DFT results

Calculations on Cu2ZnHfO4 (space group P-3m1) with DFT-PBE yield a density of 6.915 g/cm³, a mean distance to the nearest neighbour of 1.903 Å, a lattice constant a of 3.237 Å, a lattice constant c of 11.51 Å and a mean distance from the Hf site to its 6 nearest neighbours of 2.128 Å. With DFT-PBEsol, we obtain for C4Nb4Ta3Ti (space group No. 156) a density of 10.29 g/cm³, a mean distance to the nearest neighbour of 2.170 Å, a lattice constant a of 3.092 Å, a lattice constant c of 19.70 Å and a mean distance from the Ti site to its 3 nearest neighbours of 2.139 Å. As measured, O8P2Pb3 (C2/c) has a density of 7.45 g/cm³. With DFT-PBEsol, we obtain for O8P2Pb3 (space group No. 5) a density of 7.412 g/cm³, a mean distance to the nearest neighbour of 1.752 Å, a lattice constant a of 9.052 Å, a lattice constant b of 5.976 Å, a lattice constant c of 7.348 Å and a β of the conventional cell of 113.8 °. Calculations on AlZn (space group No. 123) with DFT (LDA) yield a density of 5.005 g/cm³, a mean distance to the nearest neighbour of 2.593 Å, a lattice constant a of 3.438 Å, a lattice constant c of 2.593 Å and a mean distance from the Al site to its 14 nearest neighbours of 2.927 Å. With DFT (LDA), we obtain for NbS8TaW2 (space group No. 65) a density of 6.635 g/cm³, a mean distance to the nearest neighbour of 2.365 Å, a lattice constant a of 8.298 Å, a lattice constant b of 8.358 Å, a lattice constant c of 6.481 Å and a mean distance from the S site to its 3 nearest neighbours of 2.397 Å. Calculations on CdSb4Zn5 (space group No. 111) with DFT-PBEsol yield a density of 6.073 g/cm³, a mean distance to the nearest neighbour of 2.706 Å, a lattice constant a of 6.394 Å, a lattice constant c of 6.196 Å and a mean distance from the Sb site to its 6 nearest neighbours of 2.742 Å. Measurements on unstrained CdLu2Se4 (spinel, Fd-3m) find a density of 6.76 g/cm³ (X-ray density). With DFT-PBEsol, we obtain for CdLu2Se4 (space group No. 227) (+1% (110) biaxial strain) a density of 6.820 g/cm³, a mean distance to the nearest neighbour of 2.684 Å, a shortest distance from Lu to its first shell of neighbours of 2.781 Å, a longest distance from Lu to its first shell of neighbours of 2.788 Å and a strain normal to the (110) plane of -0.978 %. With PBE+D3(BJ), we obtain for Al2AsB2N3 (space group No. 156) a density of 3.932 g/cm³, a mean distance to the nearest neighbour of 1.757 Å, a lattice constant a of 2.752 Å, a lattice constant c of 12.40 Å and a mean distance from the As site to its first shell of neighbours of 2.492 Å. With DFT (r2SCAN), we obtain for As3KZn4 (space group No. 123) a density of 5.016 g/cm³, a mean distance to the nearest neighbour of 2.643 Å, a lattice constant a of 4.125 Å, a lattice constant c of 10.22 Å and a mean distance from the K site to its 20 nearest neighbours of 3.867 Å. Calculations on CrO9W2 (space group No. 65) with DFT-PBE yield a density of 5.821 g/cm³, a mean distance to the nearest neighbour of 1.866 Å, a lattice constant a of 5.315 Å, a lattice constant b of 15.96 Å, a lattice constant c of 3.792 Å and a mean distance from the Cr site to its 6 nearest neighbours of 1.841 Å. With DFT-PBE, we obtain for N8Si3Zr3 (space group No. 44) a density of 4.676 g/cm³, a mean distance to the nearest neighbour of 1.809 Å, a lattice constant a of 6.379 Å, a lattice constant b of 6.953 Å, a lattice constant c of 7.526 Å and a mean distance from the Zr site to its first shell of neighbours of 2.215 Å. Calculations on IMg2P (space group No. 156) with DFT-PBEsol yield a density of 2.888 g/cm³, a mean distance to the nearest neighbour of 2.544 Å, a lattice constant a of 4.308 Å, a lattice constant c of 7.388 Å and a mean distance from the Mg site to its first shell of neighbours of 2.465 Å. With DFT-PBE, we obtain for CdPbS2 (space group No. 156) a density of 5.188 g/cm³, a mean distance to the nearest neighbour of 2.640 Å, a lattice constant a of 4.253 Å, a lattice constant c of 7.840 Å and a mean distance from the Pb site to its 4 nearest neighbours of 2.873 Å. With rVV10, we obtain for Ge2InS5Sb (space group No. 156) a density of 4.410 g/cm³, a mean distance to the nearest neighbour of 2.689 Å, a lattice constant a of 3.910 Å, a lattice constant c of 15.42 Å and a mean distance from the S site to its first shell of neighbours of 2.763 Å. With DFT-PBEsol, we obtain for AlAuHgO4 (space group No. 160) a density of 9.225 g/cm³, a mean distance to the nearest neighbour of 2.011 Å, a lattice constant a of 3.335 Å, a lattice constant c of 27.38 Å and a mean distance from the Hg site to its 4 nearest neighbours of 2.251 Å. In experiments on ScYO3 (perovskite, Pnma), the density is 4.931 g/cm³ (from unit-cell volume). Calculations on ScYO3 (space group R3c) with DFT-PBE yield a density of 4.635 g/cm³, a mean distance to the nearest neighbour of 2.108 Å, a lattice constant a of 5.578 Å, a lattice constant c of 14.51 Å and a mean distance from the Y site to its 6 nearest neighbours of 2.298 Å. Calculations on Ga2Ge2Se5 (space group No. 164) with rev-vdW-DF2 yield a density of 5.638 g/cm³, a mean distance to the nearest neighbour of 2.655 Å, a lattice constant a of 3.839 Å, a lattice constant c of 15.69 Å and a mean distance from the Se site to its first shell of neighbours of 2.729 Å. In experiments on ZrOS (phase not stated) at ambient pressure, the density is 4.87 g/cm³. With DFT-PBEsol, we obtain for ZrOS (space group P-4m2) (at 15 GPa) a density of 5.246 g/cm³, a mean distance to the nearest neighbour of 2.248 Å, a shortest distance from Zr to its first shell of neighbours of 2.180 Å, a longest distance from Zr to its first shell of neighbours of 2.315 Å and a change in volume of -22.37 %. Calculations on Sn2GePb (space group Pm) with DFT-PBE yield a density of 6.180 g/cm³, a mean distance to the nearest neighbour of 2.741 Å, a lattice constant a of 7.965 Å, a lattice constant b of 4.594 Å, a lattice constant c of 15.19 Å and a β of the conventional cell of 90.03 °. With DFT-PBE, we obtain for CsCl-type LiAu (space group Pm-3m) a density of 11.12 g/cm³, a mean distance to the nearest neighbour of 2.704 Å, a lattice constant a of 3.122 Å and a mean distance from the Au site to its 8 nearest neighbours of 2.704 Å. Calculations on Na2ZnSnO4 (space group P-1) with DFT-PBEsol yield a density of 5.310 g/cm³, a mean distance to the nearest neighbour of 2.163 Å, a lattice constant a of 6.292 Å, a lattice constant b of 7.203 Å and a lattice constant c of 7.219 Å. Calculations on HfSe4V (space group No. 7) with DFT-PBEsol yield a density of 7.028 g/cm³, a mean distance to the nearest neighbour of 2.446 Å, a lattice constant a of 6.263 Å, a lattice constant b of 6.253 Å, a lattice constant c of 6.606 Å and a β of the conventional cell of 95.16 °. Measurements on unstrained AlHO2 (diaspore, Pnma) find a density of 3.44 g/cm³ (printed as specific gravity). Calculations on AlHO2 (space group No. 205) (under uniaxial strain of +0.8% in the [001] direction) with DFT (r2SCAN) yield a density of 3.687 g/cm³, a mean distance to the nearest neighbour of 1.372 Å, a shortest distance from O to its first shell of neighbours of 1.181 Å, a longest distance from O to its first shell of neighbours of 1.181 Å and a mean transverse strain of -0.153 %. Calculations on LiMo3S6 (space group P-3m1) with PBE+D3(BJ) yield a density of 5.097 g/cm³, a mean distance to the nearest neighbour of 2.425 Å, a lattice constant a of 3.202 Å, a lattice constant c of 17.88 Å and a mean distance from the S site to its first shell of neighbours of 2.433 Å. Calculations on MnFeCo6 (space group Fm-3m) with DFT-PBE (remark: doubtful) yield a density of 8.691 g/cm³ and a mean distance to the nearest neighbour of 2.503 Å. Calculations on PtS4W (space group No. 160) with PBE+D3(BJ) yield a density of 7.811 g/cm³, a mean distance to the nearest neighbour of 2.415 Å, a lattice constant a of 3.254 Å, a lattice constant c of 35.27 Å and a mean distance from the Pt site to its 6 nearest neighbours of 2.414 Å. When CuS2Sb (chalcostibite, Pnma) is measured, the density is 5.01 g/cm³ (calculated from X-ray cell). With DFT-PBE, we obtain for CuS2Sb (space group No. 160) a density of 4.607 g/cm³, a mean distance to the nearest neighbour of 2.385 Å, a lattice constant a of 3.797 Å and a mean distance from the S site to its first shell of neighbours of 2.262 Å. With DFT-PBEsol, we obtain for Cs2PtSi2 (space group P-3m1) a density of 3.998 g/cm³, a mean distance to the nearest neighbour of 2.753 Å, a lattice constant a of 6.120 Å, a lattice constant c of 6.622 Å and a mean distance from the Si site to its first shell of neighbours of 2.114 Å. In the lab, CdTe (P63mc) shows a density of 5.9 g/cm³ (wurtzite, 300 K) and a = 4.58, c = 7.5 Å (wurtzite). With DFT (LDA), we obtain for wurtzite CdTe (space group No. 186) a density of 6.014 g/cm³, a mean distance to the nearest neighbour of 2.780 Å, a lattice constant a of 4.534 Å, a lattice constant c of 7.446 Å and a mean distance from the Te site to its 4 nearest neighbours of 2.782 Å. With DFT-PBEsol, we obtain for VNiSi (space group F-43m) a density of 5.744 g/cm³, a mean distance to the nearest neighbour of 2.347 Å, a lattice constant a of 5.420 Å and a mean distance from the Ni site to its 8 nearest neighbours of 2.347 Å. Calculations on Hg2SeTe (space group No. 156) with DFT-PBEsol yield a density of 7.967 g/cm³, a mean distance to the nearest neighbour of 2.699 Å, a lattice constant a of 4.470 Å, a lattice constant c of 7.321 Å and a mean distance from the Hg site to its 4 nearest neighbours of 2.742 Å. Calculations on GeO8SiZr2 (space group No. 65) with DFT-PBE yield a density of 5.180 g/cm³, a mean distance to the nearest neighbour of 1.892 Å, a lattice constant a of 6.507 Å, a lattice constant b of 6.670 Å, a lattice constant c of 6.074 Å and a mean distance from the Ge site to its 6 nearest neighbours of 1.965 Å.